According to DFT-r2SCAN, a Ga atom (bonded to 4 O; 2.09 Å from the defect) at an O vacancy holding one H (charge +1; as H on metal; the missing O was bonded to 2 Ga and 1 Zn; nearest metals Zn at 1.9 Å, Ga at 2.1 Å, Ga at 2.2 Å, Ga at 3.2 Å and Zn at 3.2 Å) in amorphous Ga-Zn oxide (Ga:Zn = 1:1) (remark: such values missed their lab check; a learned potential made the glass) has a quadrupole coupling C_Q of ⁷¹Ga of 24.3 MHz and a field-gradient asymmetry η of 0.58.
According to rev-vdW-DF2, HCl on the Si-terminated (110) surface of Mo5Si3 has a Cl-H bond length within the adsorbate of 1.32 Å.
At the r²SCAN-D4//ωB97X-D3(BJ) level, the gas-phase dissociation ZrCp2Cl → ZrCpCl + Cp (remark: not checked against measurements) shows a bond dissociation energy at 0 K of 4.28 eV.
At the r²SCAN-D4//ωB97X-D3(BJ) level, the gas-phase ion-pair formation e⁻ + ZnCl2(CO) → ZnCl(CO)⁺ + Cl⁻ + e⁻ (remark: not checked against measurements) shows a thermochemical threshold energy at 0 K of 8.05 eV.
According to ωB97M-V//ωB97X-D3(BJ), gaseous GeS (name: germanium monosulfide) has a vertical ionization energy of 10.11 eV.
At the PBEsol on HSE06 geometries level, a vacancy of C next to a vacancy of Si in 4H-SiC (space group P63mc) (4H polytype, charge -3, spin 1/2, on the hexagonal site of C and the quasi-cubic site of Si, about Cs symmetry, nucleus: C with 4 Si at 1.87 to 1.90 Å, 4.82 Å from the atom with the most spin, mean of 2 alike) shows an isotropic ¹³C hyperfine coupling a of 25.0 MHz, an axial ¹³C hyperfine coupling b (A∥ = a + 2b) of 2.80 MHz and a net spin on the atom (in its Voronoi cell) of 0.033 electrons.
At the rev-vdW-DF2 level, Ru(PF2)2(PF3)(ads) → Ru(PF2)2(ads) + PF3(ads) on Ru(0001) (remark: this method missed its lab check; a ligand is bound by another atom than usual) shows an activation barrier from the adsorbed reactant of 0.45 eV.
According to r²SCAN+rVV10, the ligand transfer O* + MoF6 → O-MoF5* + F*, which hands F to a top Ga atom (originally bonded to 3 O) on clean β-Ga2O3(010) (1.37 nm² slab cell) (remark: the surface is metastable, as it has a lower form) has a zero-point correction to the transition-state energy (relative to the separated reactants) of 0.05 eV and a zero-point correction to the reaction energy (from the separated reactants to the product) of 0.04 eV.
At the scalar-relativistic CCSD(T) level, the nickel–iodine neutral-atom pair in isolation (pair energy minus the sum of the isolated-atom energies, lowest state found) (remark: not checked against measurements) shows an interaction energy (1.4 Å apart) of 23.48 eV, an interaction energy (1.5 Å apart) of 13.97 eV, an interaction energy (1.6 Å apart) of 7.754 eV, an interaction energy (1.8 Å apart) of 1.018 eV, an interaction energy (2 Å apart) of -1.814 eV and an interaction energy (2.2 Å apart) of -2.775 eV.
According to r²SCAN+rVV10, a Pbcn HfO2 (100) slab in vacuum (6 cation layers) (H2O adsorbed on both surfaces at 1 per 30 Å² each, indexed to lattice parameters 4.9, 5.7 and 5.2 Å) (remark: not checked against measurements) has a mean bond length in cation layer 1 (counted from the surface, mean of both faces) of 2.044 Å, a mean bond length in cation layer 2 (counted from the surface, mean of both faces) of 2.079 Å and a mean bond length in cation layer 3 (counted from the surface, mean of both faces) of 2.080 Å.
At the r²SCAN + Boltzmann transport with a constant relaxation time level, HfRuP (space group P-62m) (r2SCAN structure) (remark: this method missed its lab check on Hall coefficients for a constant mean free path; a component's sign depends on the scattering that is assumed; so anisotropic that a polycrystal's value can lie far from the mean) shows an ordinary weak-field Hall coefficient at 295 K (negative if electron-like) (field along a) of -0.206 ×10⁻¹⁰ m³/C, an ordinary weak-field Hall coefficient at 295 K (negative if electron-like) (field along c) of 18.1 ×10⁻¹⁰ m³/C and an ordinary weak-field Hall coefficient at 295 K (negative if electron-like) (averaged over directions) of 5.88 ×10⁻¹⁰ m³/C.
At the DFT (LDA) level, polar o-Hf0.5Zr0.5O2 co-doped on the cation sublattice with Ge (6.25%) and Ti (6.25%) (zero external stress, one Hf14Zr14Ge2Ti2O64 SQS supercell, one domain, index 1 for the long axis and 3 for the polar axis, pointing along P relative to fluorite) (remark: not checked against measurements) shows an elastic constant C44 of 82 GPa, an elastic constant C55 of 72 GPa and an elastic constant C66 of 116 GPa.
According to vdW-DF2, MeSH adsorbed on TiN(111), with a full layer of O in the places of the next N (adsorbed as the whole molecule, 1.08 per square nanometre) (remark: not checked against measurements; the slab relaxes otherwise than in r2SCAN+rVV10; an idealized termination) has an adsorption energy (negative if bound) of -0.80 eV.
At the DFT-r2SCAN level, an O atom (neighbours Ga at 1.84 Å (which has 3 O), Zn at 2.00 Å (4 O), Zn at 2.03 Å (4 O), Zn at 2.20 Å (4 O); 2.6 Å from the defect) at an O vacancy (charge +1; the missing O was bonded to 1 In, 1 Ga and 2 Zn; nearest metals Ga at 1.7 Å, Zn at 2.3 Å, In at 2.4 Å, Zn at 2.5 Å and Zn at 3.3 Å) in amorphous multicomponent oxide with In, Ga and Zn cations in a mole ratio of 4:1:1 (remark: not checked against measurements; a learned potential made the glass; it may ionize in a larger cell; this form is never the stable one in HSE06) shows an isotropic ¹⁷O hyperfine coupling of -50.0 MHz, a principal ¹⁷O hyperfine value (smallest in size) of -40.6 MHz, a principal ¹⁷O hyperfine value (middle in size) of -40.7 MHz and a principal ¹⁷O hyperfine value (largest in size) of -68.6 MHz.
At the DFT-HSE06 level, H interstitial (H_i) near the interface, nitrided SiO2 on 4H-SiC polar faces (in amorphous SiO2, 1.1 Å from interface 1 (nitrided SiO2 on Si-face 4H-SiC(0001)), bonded to 1 C for q = +2 and 1 Si for q = -1) (remark: one site in one model; includes a wider rearrangement of the stack; this method missed its lab check) shows an effective correlation energy U (charge +1) of 2.07 eV.
At the r²SCAN+rVV10//rev-vdW-DF2 level, the reaction Ru(CH3NC(CH3)NCH2)* → Ru* + CH3NC(CH3)NCH2* on Al-terminated RuAl(100) (remark: the same calculation in rev-vdW-DF2 missed its lab check) shows an activation barrier from the adsorbed reactant of 1.60 eV.
At the transition-state theory with Eckart tunneling on r²SCAN-D4//ωB97X-D3(BJ) level, the gas-phase abstraction Ru(cymene)(tmm) + H → Ru(cyclo[C(CH(CH2)(CH3))CHCHC(CH3)CHCH])(tmm) + H2 (cymene: p-cymene, tmm: trimethylenemethane) (remark: not checked against measurements) shows a log10 of the rate constant in cm³ molecule⁻¹ s⁻¹ (100 °C, high-pressure limit) of -12.1, a log10 of the rate constant in cm³ molecule⁻¹ s⁻¹ (200 °C, high-pressure limit) of -11.9, a log10 of the rate constant in cm³ molecule⁻¹ s⁻¹ (300 °C, high-pressure limit) of -11.7 and a log10 of the rate constant in cm³ molecule⁻¹ s⁻¹ (400 °C, high-pressure limit) of -11.5.
According to r²SCAN+rVV10, monoclinic (P21/c) Hf0.5Zr0.5O2 with Be on 3.12% of the cation sites and compensating vacancies on 1.56% of the O sites (stress-free, one quasi-random Zr16Hf15BeO63 cell) has a density of 7.724 g/cm³ and an effective polar phonon frequency of 350 cm-1.
At the PBEsol + dilute-defect thermodynamics level, a Nb-site vacancy (V(Nb)) in niobium disilicide (NbSi2) (space group P6_222) (remark: the same calculation in r2SCAN missed its lab check on diffusion in compounds) shows an effective (Arrhenius) formation energy at 300 °C (stoichiometric crystal) of 2.50 eV, an effective (Arrhenius) formation energy at 300 °C (0.2 at.% excess Nb) of 4.74 eV and an effective (Arrhenius) formation energy at 300 °C (0.2 at.% excess Si) of 0.35 eV.
At the HSE06 on r²SCAN geometries level, an In atom (bonded to 5 O; to 6 O without the defect; 3.68 Å from the defect) at an O vacancy holding one H (charge -1; as H on metal; the missing O was bonded to 2 In and 2 Zn; nearest metals Zn at 1.9 Å, In at 2.0 Å, In at 2.5 Å, Zn at 2.8 Å and In at 3.5 Å) in a-InGaZnO4 model prepared by cooling at 270 K/ps (remark: such values missed their lab check, which had only other elements; a learned potential made the glass; metals trap two of the electrons, and in HSE06 such forms are almost never as stable as charge +1; includes a lasting rearrangement of the glass; the sign means little, as η is near 1) shows a quadrupole coupling C_Q of ¹¹⁵In of 215 MHz.
According to r²SCAN+rVV10, the reaction Si-O + HF → Si-F + H-O of one molecule with one Si-O bond in low-density a-SiO2 (initial adsorbate-free structure, one representative bond, r = 1.61 Å, attacked atom Si (neighbors O ×4), leaving atom O (neighbors Si ×2, bond angle 146°)) (remark: the glass is a bond-switching model) has a Bader charge of the attacked Si of 3.26 e and a Bader charge of the leaving O of -1.63 e.
At the LAK ΔSCF on r²SCAN geometries level, an O atom (neighbours Zn at 1.93 Å (which has 4 O), Zn at 1.94 Å (4 O), Zn at 1.97 Å (4 O), Zn at 1.97 Å (4 O); 2.82 Å from the defect) at an O vacancy (charge 0; the missing O was bonded to 1 In and 3 Zn; nearest metals Zn at 1.7 Å, In at 1.9 Å, Zn at 2.1 Å, Zn at 2.4 Å and Zn at 3.2 Å) in non-crystalline In-Zn oxide of metal composition In:Zn = 1:3 (remark: not checked against measurements; a learned potential made the glass; it may ionize in a larger cell) shows a core-level O 1s binding-energy shift (relative to its element's mean in the defect-free film) of 0.05 eV.
According to DFT-r2SCAN, an O atom (bonded to 4 In; 3.31 Å from the defect) at an O vacancy holding two H (charge 0; as two H on metals; the missing O was bonded to 1 In and 3 Zn; nearest metals Zn at 1.9 Å, Zn at 1.9 Å, In at 2.1 Å, Zn at 2.2 Å and In at 3.6 Å) in amorphous In-Ga-Zn oxide (In:Ga:Zn = 5:1:6) (remark: not checked against measurements; a learned potential made the glass; with the core hole its sign may differ) has an initial-state O 1s binding-energy shift (relative to its element's mean in the defect-free film) of 0.08 eV and an initial-state O 1s binding-energy shift (relative to the same atom without the defect) of -0.04 eV.
According to BEEF-vdW on rescaled rev-vdW-DF2 geometries, one germanium atom incorporated substitutionally on the silicon sublattice of TiSi2 (C54 phase) 4.6 Å below the Si/Ti-terminated (131) surface (indices refer to a cell with a < b < c) (remark: the same calculation in rev-vdW-DF2 missed its lab check on pure metals) has a substitution energy (Ge taken from solid Ge, Si returned to solid Si) of 0.38 eV.
At the HSE06-D3(BJ)//r²SCAN+rVV10 level, the etch step Cl2(g) → Cl (near the surface, with no covalent bond to it) + Cl (on a further Si), with none of the surface's bonds parted (the first reaction of Cl2 near the Si-Ge back bond of (*Ge)SiCl3; once the site has reacted with 2 Cl2; Ge in place of three of the site's Si neighbours) on (2×1) Si(100) with Cl on every dimer atom, one each (1.18 nm² slab cell) (remark: r2SCAN+rVV10 missed its lab check on barriers; a higher saddle may lie on the way; another bond may react more easily; includes the strain of a crowded layer) shows an activation barrier (from the adsorbed state) of 1.58 eV, a transition-state energy (relative to the separated reactants) of 1.36 eV and an overall barrier (largest rise from any state to a later one) of 1.58 eV.
At the LAK on r²SCAN geometries level, an O atom (bonded to 1 In and 2 Ga; 2.88 Å from the defect) at an O vacancy holding one H (charge +1; as H on metal; the missing O was bonded to 2 In and 2 Ga; nearest metals Ga at 1.8 Å, Ga at 2.2 Å, In at 2.3 Å, In at 2.7 Å and Ga at 3.5 Å) in non-crystalline In-Ga oxide of metal composition In:Ga = 1:2 (remark: such values missed their lab check; a learned potential made the glass; includes a lasting rearrangement of the glass) shows a quadrupole coupling C_Q of ¹⁷O of 5.01 MHz.
At the DFT-HSE06 level, C substituting for Si (C(Si)) in beta-silicon nitride (charge +1, spin 1/2, about Cs symmetry, nucleus: Si with 4 N at 1.73 to 1.75 Å, 3.34 Å from the atom with the most spin, mean of 2 alike) (remark: the isotropic part lacks core polarization) shows a principal ²⁹Si hyperfine value (smallest in size) of 1.52 MHz, a principal ²⁹Si hyperfine value (middle in size) of 3.04 MHz and a principal ²⁹Si hyperfine value (largest in size) of 3.12 MHz.
At the PBEsol + Boltzmann transport with a constant mean free path level, PdBaAs (space group P-6m2) (structure optimized with r2SCAN) (remark: the same calculation in r2SCAN missed its lab check; without dispersion, so weakly bound layers or chains may lie too far apart; so anisotropic that a polycrystal's value can lie far from the mean) shows an apparent carrier density from the size of the mean Hall coefficient at 295 K of 0.937 ×10²² cm⁻³ and a Hall mobility at 295 K per nm of mean free path of 3.78 cm²/(V s).
At the optB88-vdW//rev-vdW-DF2 level, the dissociation of adsorbed N2H4 into adsorbed NH2NH and H on Mo(110) with 1.7 preadsorbed ethylbenzene molecules per nm² (1.75 nm² cell, PhEt: ethylbenzene) (remark: the same calculation in rev-vdW-DF2 missed its lab check on clean surfaces' barriers; the search may have missed a lower arrangement of the layer; the clean surface's cell may differ in width) shows an energy of the transition state less that on the clean surface, both relative to the gas of 0.27 eV.
At the RPBE level, Au3In (space group Pmmn) (with the a axis shorter than b) (remark: not checked against measurements) shows a ballistic conductance per area (across the (001) plane) of 0.686 ×10¹⁵ S/m², a ballistic conductance per area (across the (100) plane) of 0.823 ×10¹⁵ S/m², a ballistic conductance per area (across the (010) plane) of 0.790 ×10¹⁵ S/m², a ballistic conductance per area (across the (110) plane) of 0.835 ×10¹⁵ S/m², a ballistic conductance per area (across the (101) plane) of 0.783 ×10¹⁵ S/m² and a ballistic conductance per area (across the (011) plane) of 0.741 ×10¹⁵ S/m².
According to rev-vdW-DF2, solid Ba(C5Me5)2(thf)2 (molecular solid, space group: C2/c, formula units per primitive cell: 4) has a mean Ba-O bond length of 2.777 Å, a mean Ba-C bond length of 3.010 Å, a shortest intermolecular C-H contact of 2.51 Å, a shortest intermolecular C-C contact of 3.29 Å and a shortest intermolecular H-H contact of 2.21 Å.
At the DFT-PBEsol level, layered hexagonal (held flat) Al0.67Sc0.33N with B on 16.7% of the cation sites (clamped to the wurtzite phase's (0001) plane at +1% biaxial strain, one quasi-random Al24Sc16B8N48 cell) (remark: not checked against measurements) shows an energy relative to the wurtzite film of 161.7 meV per formula unit.